DFT results

| Compound | Symmetry | System | Theory | Electron affinity [eV] |
|---|---|---|---|---|
| SnGe3 | R3m | (11-20) surface, 6.3 Å film, hydrogen-capped | LDA | 3.18 |